DFT results

- NaTl5I6 (C2/m): r2SCAN+rVV10 mean Bader effective charge QB of Na 0.87 e, mean Bader effective charge QB of Tl 0.59 e, mean Bader effective charge QB of I -0.63 e